Calculated properties

Task: estimate the r2SCAN result for a Ca_{Ru} center in Ru2Al3 (space group I4/mmm, No. 139) (remark: not checked against measurements).
Answer: solution energy (against bulk Ca and bulk Ru) 3.76 eV

Q: What does HSE06 on r²SCAN+rVV10 geometries give for a SnSSe-GaSe heterobilayer in AbbA CbA stacking with SnSSe uppermost, its Se atoms at the interface, Sn in the middle and S outermost (stacking listed bottom to top, anions in uppercase, layers strained to a common in-plane lattice constant) (remark: not checked against measurements)?
A: The calculated band gap is 1.3 eV.

Q: What does rev-vdW-DF2 give for the dissociation of adsorbed CH3CH2CH2 into adsorbed CH3CHCH2 and H on Si/Ti-terminated C54 TiSi2(131) (a < b < c setting) (remark: not checked against measurements)?
A: The reaction energy (each species adsorbed separately) is 0.19 eV.

Q: What does r²SCAN+rVV10//rev-vdW-DF2 give for the reaction Ir(Me-amd)(CO)2* → Ir(Me-amd)(CO)* + CO* on Ir(111) precovered with 5.6 CO per nm² (1.61 nm² cell, Me-amd: N,N'-dimethylacetamidinate) (remark: the same calculation in rev-vdW-DF2 missed its lab check on clean surfaces' barriers; the barrier may be too high, as the path starts above the reactants' lowest state)?
A: The activation barrier from the adsorbed reactant is 0.30 eV, the energy of the transition state relative to the gas-phase reactant is -2.80 eV and the energy of the transition state less that on the clean surface, both relative to the gas is 1.20 eV.

Q: What does r2SCAN give for a freestanding 1.19-nm-thick (101)-oriented thin film of MoSi2 (space group I4/mmm, No. 139) (12 atomic planes, both sides ending in Si 0.99 Å above the adjacent Mo plane as cut, ordered F overlayer adsorbed on the upper side at 7.4 atoms nm⁻², current in the [010] direction at 300 K) (remark: not checked against measurements)?
A: The ballistic conductance per width (Fermi level shifted by -0.2 eV) is 5.56 G₀/nm, the ballistic conductance per width (Fermi level shifted by -0.1 eV) is 4.79 G₀/nm, the ballistic conductance per width (Fermi level shifted by +0.1 eV) is 3.81 G₀/nm and the ballistic conductance per width (Fermi level shifted by +0.2 eV) is 3.18 G₀/nm.

Q: What does r²SCAN+rVV10 give for the band of the antisymmetric C-H stretch of CH3 bonded to N (the higher in wavenumber of 2 such; 3 modes per cell) at the reacting site after the step O-H* + Hf(NMe2)4 → O-Hf(NMe2)3* + HNMe2 on Si0.5Ge0.5(100) with OH on the Si atom and H on the Ge atom of every dimer, alternating sides along the row (in-plane cell area of 1.2 nm²) (remark: one random arrangement of the alloy; the product may have lower forms)?
A: The mean length of the stretching bonds is 1.093 Å and the Cartesian force constant between the bond's two atoms (along the bond) is 29.6 eV/Å².

Task: estimate the r²SCAN-D4/SMD//B3LYP-D4 result for aqueous Si-N scission with HF as the etching species (SiF3-NHSi(CH3)3 cluster for SiCN) (3 added explicit waters, c(etchant) = 1 mol/L, along the associative path) (remark: this method missed its lab check; in ωB97M-V/SMD it lies below a neighboring minimum, so is no barrier from that side).
Answer: Gibbs energy of the second transition state relative to the separated reactants (H transfer, 25 °C) -6.9 kJ/mol

Q: What does r2SCAN give for an H atom (neighbours Ga at 1.89 Å (which has 4 O), Ga at 1.97 Å (4 O), In at 1.99 Å (5 O); nearest O at 2.42 and 2.46 Å) at interstitial H (charge -1; as H on metal; nearest metals Ga at 1.9 Å, Ga at 2.0 Å, In at 2.0 Å, Zn at 2.6 Å and In at 3.3 Å) in amorphous In-Ga-Zn-O (In:Ga:Zn = 2:3:1) (remark: such values missed their lab check, which had only other elements; a learned potential made the glass; usually not the lowest form at this charge)?
A: The quadrupole coupling C_Q of ²H is -0.036 MHz and the field-gradient asymmetry η is 0.61.

Task: estimate the r²SCAN+rVV10 result for initially bare Al(100), after adsorbing 6.3 I per nm² (1.27 nm² cell) (remark: a rebuilt layer, which a real surface needn't reach).
Answer: mean Bader charge (added I bonded to 2 Al) -0.71 e and mean I-Al bond length (added I bonded to 2 Al) 2.778 Å

Task: estimate the LAK on r²SCAN geometries result for a Zn atom (bonded to 4 O at 1.86 to 1.98 Å) in amorphous In-Ga-Zn oxide (In:Ga:Zn = 5:1:6) (defect-free, quenched sample 5) (remark: such values missed their lab check; a learned potential made the glass).
Answer: quadrupole coupling C_Q of ⁶⁷Zn -13.6 MHz

Q: What does DD-PBE0 on HSE06 geometries give for N_{O}-Al_{Hf} in HfZrO4 (space group Pc, No. 7) (polar orthorhombic phase, Hf and Zr in alternate (001) planes, charge +1, spin 1/2, on the O site with 2 Hf and 1 Zr at a mean 2.11 Å, about C1 symmetry, nucleus: Hf with 7 O at 2.08 to 2.29 Å, 3.13 Å from the atom with the most spin)?
A: The net spin on the atom (in its Voronoi cell) is 0.008 electrons.

Task: estimate the HSE06 result for N_{O}-Li_{Zn} in InGaZnO4 (space group P2/m, No. 10) (cation-ordered structure, O site coordinated by 2 Ga + 2 Zn, average distance 2.03 Å, total magnetic moment 0 μB for q = 0 and 1 μB for q = -1, metastable configuration for q = 0) (remark: one charge is never the lowest (negative U); a lower electronic state was found; such values missed their lab check).
Answer: emission width at 0 K (electron capture at charge 0) 0.46 eV

Q: What does ωB97M-V without VV10//ωB97X-D3(BJ) give for gaseous Hf(SiCl3)(NMe2)3 (name: tris(dimethylamido)(trichlorosilyl)hafnium)?
A: The dipole moment is 5.94 D.

Task: estimate the rev-vdW-DF2 result for an isolated Ge atom on TiN(111) capped with a complete layer of O on the lattice sites of the next N layer (remark: not checked against measurements; an idealized termination).
Answer: adsorption energy from the free atom (negative if bound) -3.204 eV

Task: estimate the LAK ΔSCF on r²SCAN geometries result for an In atom (neighbours O at 2.12, 2.14, 2.15, 2.18, 2.22 and 2.37 Å; nearest metal Zn at 2.88 Å) in amorphous In-Zn-O with In:Zn = 2:1 (quenched structure 4, no defects) (remark: not checked against measurements; a learned potential made the glass).
Answer: core-level In 3d binding-energy shift (relative to its element's mean in the defect-free film) -0.23 eV

Q: What does r²SCAN+rVV10//rev-vdW-DF2 give for CHCHCHCHC adsorbed on Al/Cu-terminated η2-CuAl(001) (axes b < c < a) (remark: the same calculation in rev-vdW-DF2 missed its lab check)?
A: The formation energy (against CH4(g) and H2(g)) is 6.95 eV.